Cs2CdSnBr2Cl4 [I4/mmm] was studied in r2SCAN, where its calculated density equals 3.965 g cm⁻³, its average nearest-neighbor distance equals 2.917 Å, its cell length a equals 7.667 Å, its unit-cell edge length c equals 11.38 Å and its average distance from the Cd site to its 6 nearest neighbors equals 2.679 Å.

Within MACE-MPA-0 (machine-learned potential), trigonal Ag<sub>2</sub>ZnTiO<sub>4</sub> [#164] (remark: without LO-TO splitting) is found to have a highest Γ-point phonon frequency of 556 cm-1.

AgCuZrS3 [Cmcm] was studied in PET-OMat-S (machine-learned potential), where its mean atomic volume equals 18.8 Å^3/atom.

cubic Rb<sub>2</sub>YCuCl<sub>6</sub> [#225] was studied in PBEsol (remark: doubtful), where its electron effective mass m* equals 2.29 mₑ.

Within PBEsol, orthorhombic In<sub>2</sub>Al<sub>3</sub>P<sub>5</sub> [#44] (-1% (100) biaxial strain) is found to have a total energy per atom referenced to zero strain of 2.168 meV/atom and a mean in-plane stress (negative in compression) of -1.566 GPa.

Within r²SCAN+rVV10, monoclinic HfZrSe<sub>4</sub> [#12] (+1% (100) biaxial strain) is found to have a total energy per atom referenced to zero strain of 2.213 meV/atom and a mean in-plane stress (negative in compression) of 1.375 GPa.

ZrMoN2 [P-6m2] was studied in r²SCAN+D3(BJ)+SOC, where its mean atomic volume equals 10.8 Å^3/atom.

Within PBEsol, γ-P3N5 [Imm2] (-3.6% uniaxial strain along [001]) is found to have a longest N–X distance (X = first-shell neighbor) of 1.748 Å and a mean ε<sub>trans</sub> of 0.309 %.

cubic Y<sub>3</sub>TiN<sub>4</sub> [#221] was studied in SevenNet-l3i5 (machine-learned potential), where its mean atomic volume equals 13.6 Å^3/atom.

tetragonal Ru<sub>4</sub>Pt<sub>2</sub>NiAl<sub>7</sub> [#99] (-0.8% uniaxial deformation along [110]) was studied in r2SCAN, where its mean ε<sub>trans</sub> equals 0.203 %.

Within PBE, orthorhombic TiTa<sub>2</sub>NbAl<sub>12</sub> [#47] is found to have a cell length a of 3.850 Å, a lattice parameter b of 7.703 Å, a unit-cell edge length c of 8.609 Å, a calculated density of 5.375 g cm⁻³, an average nearest-neighbor distance of 2.720 Å and a distance from titanium to the closest atom in its first coordination shell of 2.707 Å.

CuAu-ordered GaAlN<sub>2</sub> (-1% (110) biaxial strain) was studied in PBE, where its static relative permittivity equals 9.5.

Within r2SCAN, rhombohedral PbZnSeTe [#160] (remark: without LO-TO splitting) is found to have a highest Γ-point phonon frequency of 183 cm-1.

Within PBEsol, monoclinic Sc<sub>3</sub>AlN<sub>4</sub> [#12] (-2.4% (001) biaxial strain) is found to have a total energy per atom referenced to zero strain of 19.32 meV/atom and a mean in-plane stress (negative in compression) of -12.86 GPa.

Within GFN1-xTB (tight binding), CoNiSi4 [C2/m] (-2.4% biaxial strain in the (001) plane) is found to have a total energy per atom referenced to zero strain of 5.015 meV/atom and a mean in-plane stress (negative in compression) of -2.546 GPa.

monoclinic Mo<sub>2</sub>S<sub>3</sub>Se [#11] (+1.5% uniaxial deformation along [010]) was studied in optB88-vdW, where its direction-averaged hole mass m<sub>h</sub> (harmonic mean) equals 0.739 mₑ.